compound	space group	system	theory	remark	result	experiment
ordered Ta0.5Nb0.5N	#156	-	MACE-MPA-0 (machine-learned potential)	-	VRH shear modulus G 42.78 GPa; isotropic Young's modulus in the Voigt–Reuss–Hill (VRH) scheme 120.8 GPa; elastic stiffness constant C11 280.6 GPa; elastic stiffness constant C12 198.7 GPa; elastic stiffness constant C13 195.8 GPa; elastic stiffness constant C33 301.8 GPa	-
NiAs-type BeTe	P63/mmc	-	DFT-PBE	-	formation energy per atom 0.2 eV atom⁻¹	-
ordered RbI0.5Br0.5	#123	at the lattice parameters of Cs2IBr	PBE+D3	-	bulk elastic modulus 8 GPa	-
SnSb2Te4	-	two-dimensional crystal, strained +1.2% along both in-plane axes	DFT-PBE	-	EA 4.5 eV	-
Mn2GaAlGe2 (manganese gallium aluminum germanide)	#99	-2.4% (110) biaxial strain	LDA (VWN)	-	electronic density of states at the Fermi level N(EF) 0.797 states/eV per atom; spin polarization near EF -70.13 %; largest on-site spin moment 1.504 Bohr magnetons	-
Ga4C3 (gallium carbide)	#166	-	DFT-PBE	-	formation energy per atom 0.5 eV atom⁻¹	-
lithium metathioborate	#156	+2% [0001] uniaxial strain	rev-vdW-DF2	-	CBM effective mass 0.41 m₀	-
Ga8P3NAs4	#160	-	DFT-PBEsol	-	bulk elastic modulus 80 GPa	-
Si2GeO6	#21	-1% (010) biaxial strain	PBE+D3(BJ)	-	strain energy 1.549 meV atom⁻¹; mean biaxial stress (tension positive) -1.683 GPa	-
SnSiO4	Cmmm	+0.8% uniaxial strain along [100]	DFT-PBEsol	-	a-axis lattice constant 6.326 Å; b lattice parameter 6.440 Å; c 2.945 Å; density 5.835 g/cm^3; average nearest-neighbor distance ⟨dNN⟩ 1.845 Å; shortest bond length from Si to its first coordination sphere 1.774 Å	-
scandium aluminate	#140	under 3 GPa pressure	DFT-PBEsol	-	a-axis lattice constant 5.077 Å; c 7.145 Å; density 4.326 g/cm^3; average nearest-neighbor distance ⟨dNN⟩ 1.901 Å; shortest bond length from Al to its first coordination sphere 1.786 Å; distance from Al to its farthest first-shell neighbor 1.879 Å	ScAlO3 (perovskite, Pnma) at ambient pressure: density 4.28 g/cm³
Te2MoO9	Cmmm	-	DFT-PBEsol	-	CBM effective mass 0.36 m₀	-
ZnSiP2	Pmn21	-	DFT-r2SCAN	-	configurational energy (I-42d ordering taken as zero) 82.81 meV atom⁻¹	-
LaScAl2O6 (lanthanum scandium aluminum oxide)	#44	-	rSCAN	doubtful: it includes the strain energy of another functional's geometry	formation energy per atom -3.6 eV atom⁻¹	-
ordered Sn0.2Si0.8C	#156	-	MACE-MPA-0 (machine-learned potential)	-	bulk elastic modulus 193 GPa	-
zinc selenide	-	-1% (111) biaxial strain	GW (G₀W₀@LDA)	-	theoretical minimum vertical band gap 1.858 eV	unstrained ZnSe (F-43m): band gap 2.58 eV (298 K, direct)
In4AsN3	P-43m	-	DFT (LDA)	-	theoretical band gap 0.0 eV	-
Si3C5	#215	-1.5% (001) biaxial strain	PBE+D3	-	wavenumber of the lowest-lying optical phonon at the Brillouin zone centre (negative if imaginary) 387.2 cm⁻¹	-
GeSi11	#8	-2.4% (001) biaxial strain	DFT-r2SCAN	-	mean biaxial stress (tension positive) -5.110 GPa	-
HgSiNP	P3m1	-1.5% uniaxial strain along [11-20]	HSE06+D3(BJ)	-	theoretical band gap 0.8 eV	-
Bi2CoGeO6	#146	-	LDA+U	-	theoretical band gap 0.0 eV	-
ordered Sn0.5Ge0.5Se	#166	-	PET-OMat-S (machine-learned potential)	-	mean atomic volume 25 Å³/atom	-
FeSrCO2	#123	-1.2% (100) biaxial strain	DFT-PBEsol	-	c 3.573 Å; density 5.491 g/cm^3; average nearest-neighbor distance ⟨dNN⟩ 2.043 Å; shortest bond length from Sr to its first coordination sphere 2.659 Å; distance from Sr to its farthest first-shell neighbor 2.817 Å; strain perpendicular to the (100) plane 0.980 %	-
Li2FeCo3O8	R3m	-	DFT-PBEsol	-	N(E) within ~0.4 eV of EF 0.432 states/eV per atom; spin polarization near EF 55.23 %; largest on-site spin moment 3.484 Bohr magnetons	-